First-principles data

[HSE06] Nb3Si5C8 (P3m1, No. 156) (remark: doubtful: it includes the strain energy of another functional's geometry): formation energy per atom = 0.03 eV per atom
[OFR2] ordered NbCoGe0.5Si0.5 (Pmc21, No. 26) (remark: doubtful: it includes the strain energy of another functional's geometry): formation energy per atom = -0.61 eV per atom
[PBEsol] ZnSe (P63/mmc): formation energy per atom = -0.40 eV per atom [experiment: ZnSe (F-43m): formation enthalpy -159.1 kJ/mol, or -0.8245 eV/atom (298 K)]
[HSE06] MgPdGa (I4mm) (remark: doubtful: it includes the strain energy of another functional's geometry): formation energy per atom = -0.68 eV per atom